We ran LAK on ZrPtSi2 in Pmn21 and found that its calculated band gap Eg is 0.0 eV. When a sheet of CdI2 (two layers, turned 180°, I over a deeper I) is calculated with PBE+D3(BJ), the electron affinity (EA) is 3.9 eV. We ran GGA-PBEsol on Sc2GaN3 in I4/mmm, #139 and found that its unit-cell edge length a is 3.126 Å, its unit-cell edge length c is 13.15 Å, its density is 5.210 g cm⁻³, its ⟨dNN⟩ is 2.153 Å and its mean bond length at the Ga site for 6-fold coordination is 2.193 Å. We ran PW91 on Nb2Mo2W2IrPt in P1, #1 (2 + 2 superlattice) (remark: doubtful: it includes the strain energy of another functional's geometry) and found that its ΔHf is -0.2 eV/atom.